compound  case  theory  remark  In 1s BE shift (initial state only) vs. mean In BE of the defect-free film [eV]  change in the atom's initial-state In 1s binding energy on introducing the defect [eV]
amorphous multicomponent oxide with In, Ga and Zn cations in a mole ratio of 1:2:1  In atom (with a share of the trapped electrons; neighbours O at 2.21, 2.25, 2.30, 2.31 and 2.32 Å; nearest metal Ga at 2.75 Å; 1.69 Å from the defect) at an O vacancy with one H 2.3 Å away (charge -1; as H on metal; the missing O was bonded to 1 In, 2 Ga and 1 Zn; the metals nearest to the vacant site are Ga at 1.6 Å, In at 1.7 Å, Ga at 2.5 Å, Zn at 2.6 Å and In at 3.7 Å)  r2SCAN  not checked against measurements; a learned potential made the glass; metals trap two of the electrons, and in HSE06 such forms are almost never as stable as charge +1; without the cell's charged background, about 0.2 eV higher per unit of positive charge; with the core hole its sign may differ  0.05  0.31
amorphous ternary oxide containing indium and gallium in a mole ratio of 3 to 1  In atom (bonded to 5 O; 3.60 Å from the defect) at an O vacancy with one H 2.3 Å away (charge -1; as H on metal; the missing O was bonded to 3 In; the metals nearest to the vacant site are In at 1.3 Å, In at 2.0 Å, In at 2.5 Å, In at 3.7 Å and In at 3.8 Å)  r2SCAN  not checked against measurements; a learned potential made the glass; the structure isn't a minimum in HSE06; it may ionize in a larger cell; metals trap two of the electrons, and in HSE06 such forms are almost never as stable as charge +1; without the cell's charged background, about 0.2 eV higher per unit of positive charge; with the core hole its sign may differ  -0.36  -0.14
amorphous ternary oxide containing indium and gallium in a mole ratio of 1 to 2  In atom (bonded to 6 O; 3.99 Å from the defect) at interstitial H (charge +1; as a hydroxyl; nearest metals Ga at 2.2 Å, Ga at 2.4 Å, Ga at 2.7 Å, Ga at 2.7 Å and Ga at 2.8 Å)  r2SCAN  not checked against measurements; a learned potential made the glass; includes a lasting rearrangement of the glass; without the cell's charged background, about 0.2 eV higher per unit of positive charge; with the core hole its sign may differ  0.20  -0.02
amorphous ternary oxide containing indium and gallium in a mole ratio of 1 to 1  In atom (with a share of the trapped electrons; neighbours O at 2.07, 2.17, 2.32 and 2.45 Å; nearest metal Ga at 2.96 Å; 1.64 Å from the defect) at an O vacancy (charge 0; the missing O was bonded to 3 In and 1 Ga; nearest metals In at 1.6 Å, In at 2.0 Å, Ga at 2.4 Å, In at 2.4 Å and In at 3.7 Å)  r2SCAN  not checked against measurements; a learned potential made the glass; with the core hole its sign may differ  0.42  0.18
amorphous ternary oxide containing indium and zinc in a mole ratio of 5 to 1  In atom (neighbours O at 2.06, 2.10, 2.12, 2.14 and 2.32 Å; nearest metal In at 3.16 Å; 2.47 Å from the defect) at an O vacancy (charge +2; the missing O was bonded to 3 In; nearest metals In at 2.3 Å, In at 2.5 Å, In at 2.8 Å, In at 3.2 Å and In at 3.2 Å)  r2SCAN  not checked against measurements; a learned potential made the glass; without the cell's charged background, about 0.2 eV higher per unit of positive charge; with the core hole its sign may differ  0.65  0.48
amorphous ternary oxide containing indium and gallium in a mole ratio of 1 to 5  In atom (bonded to 5 O; 3.10 Å from the defect) at interstitial H (charge -1; as H on metal; nearest metals Ga at 1.6 Å, In at 2.3 Å, Ga at 3.0 Å, In at 3.1 Å and Ga at 3.2 Å)  r2SCAN  not checked against measurements; a learned potential made the glass; usually not the lowest form at this charge; without the cell's charged background, about 0.2 eV higher per unit of positive charge; with the core hole its sign may differ  -0.05  -0.01
amorphous In-Ga oxide (In:Ga = 2:1)  In atom (bonded to 6 O; 3.22 Å from the defect) at an O vacancy (charge +2; the missing O was bonded to 2 In and 1 Ga; nearest metals Ga at 1.9 Å, In at 2.5 Å, In at 2.8 Å, In at 3.2 Å and In at 3.6 Å)  r2SCAN  not checked against measurements; a learned potential made the glass; includes a lasting rearrangement of the glass; without the cell's charged background, about 0.2 eV higher per unit of positive charge; with the core hole its sign may differ  -0.40  -0.15
amorphous multicomponent oxide with In, Ga and Zn cations in a mole ratio of 10:1:1  In atom (with a share of the trapped electrons; neighbours O at 2.07, 2.09 and 2.20 Å; nearest metal In at 2.86 Å; 1.93 Å from the defect) at an O vacancy (charge 0; the missing O was bonded to 4 In; nearest metals In at 1.5 Å, In at 1.9 Å, In at 2.4 Å, In at 2.6 Å and In at 3.7 Å)  r2SCAN  not checked against measurements; a learned potential made the glass; includes a lasting rearrangement of the glass; with the core hole its sign may differ  0.42  0.19
amorphous In-Ga-Zn oxide (In:Ga:Zn = 3:1:2)  In atom (bonded to 5 O; 3.68 Å from the defect) at an O vacancy (charge +2; the missing O was bonded to 2 In, 1 Ga and 1 Zn; nearest metals In at 2.0 Å, Ga at 2.1 Å, In at 2.6 Å, Zn at 2.8 Å and Zn at 3.2 Å)  r2SCAN  not checked against measurements; a learned potential made the glass; includes a lasting rearrangement of the glass; without the cell's charged background, about 0.2 eV higher per unit of positive charge; with the core hole its sign may differ  0.20  -0.20
amorphous multicomponent oxide with In, Ga and Zn cations in a mole ratio of 2:1:1  In atom (bonded to 7 O; 3.93 Å from the defect) at an O vacancy holding one H (charge +1; as H on metal; the missing O was bonded to 3 In and 1 Zn; nearest metals In at 2.0 Å, Zn at 2.0 Å, In at 2.3 Å, In at 2.4 Å and Ga at 3.2 Å)  r2SCAN  not checked against measurements; a learned potential made the glass; without the cell's charged background, about 0.2 eV higher per unit of positive charge; with the core hole its sign may differ  0.31  0.17
amorphous ternary oxide containing indium and zinc in a mole ratio of 1 to 1  In atom (bonded to 6 O; 2.65 Å from the defect) at interstitial H (charge -1; as a hydroxyl; nearest metals In at 2.5 Å, In at 2.7 Å, In at 2.8 Å, In at 2.8 Å and In at 3.1 Å)  r2SCAN  not checked against measurements; a learned potential made the glass; it may ionize in a larger cell; metals trap two of the electrons, and in HSE06 such forms are almost never as stable as charge +1; without the cell's charged background, about 0.2 eV higher per unit of positive charge; with the core hole its sign may differ  -0.34  -0.11
amorphous multicomponent oxide with In, Ga and Zn cations in a mole ratio of 3:2:1  In atom (bonded to 6 O; 3.51 Å from the defect) at an O vacancy holding one H (charge +1; as H on metal; the missing O was bonded to 1 In, 1 Ga and 2 Zn; nearest metals Ga at 1.9 Å, Zn at 2.3 Å, In at 2.5 Å, Zn at 2.6 Å and Ga at 3.2 Å)  r2SCAN  not checked against measurements; a learned potential made the glass; includes a lasting rearrangement of the glass; without the cell's charged background, about 0.2 eV higher per unit of positive charge; with the core hole its sign may differ  0.01  0.02
amorphous multicomponent oxide with In, Ga and Zn cations in a mole ratio of 2:1:3  In atom (bonded to 6 O; 2.74 Å from the defect) at interstitial H (charge +1; as a hydroxyl; nearest metals Zn at 2.4 Å, Zn at 2.5 Å, In at 2.5 Å, Ga at 2.7 Å and In at 2.7 Å)  r2SCAN  not checked against measurements; a learned potential made the glass; includes a lasting rearrangement of the glass; without the cell's charged background, about 0.2 eV higher per unit of positive charge; with the core hole its sign may differ  -0.64  0.11
amorphous ternary oxide containing indium and zinc in a mole ratio of 1 to 5  In atom (bonded to 4 O; 3.93 Å from the defect) at an O vacancy (charge 0; the missing O was bonded to 2 In and 2 Zn; nearest metals In at 1.2 Å, Zn at 2.0 Å, In at 2.5 Å, Zn at 2.7 Å and Zn at 3.6 Å)  r2SCAN  not checked against measurements; a learned potential made the glass; with the core hole its sign may differ  0.53  0.03
amorphous multicomponent oxide with In, Ga and Zn cations in a mole ratio of 5:1:3  In atom (bonded to 6 O; 3.98 Å from the defect) at interstitial H (charge -1; as H on metal; nearest metals Zn at 1.7 Å, In at 1.9 Å, In at 2.7 Å, In at 3.3 Å and Ga at 3.3 Å)  r2SCAN  not checked against measurements; a learned potential made the glass; usually not the lowest form at this charge; without the cell's charged background, about 0.2 eV higher per unit of positive charge; with the core hole its sign may differ  -0.38  -0.13